Calculated properties

With SCAN+rVV10, we obtain for HfSiO<sub>4</sub> (F-43m, cubic) (uniaxial [110] strain of -2.4%) an energy difference ΔE with respect to the unstrained lattice of 2.969 meV/atom and a tension-positive uniaxial stress of -1.623 GPa.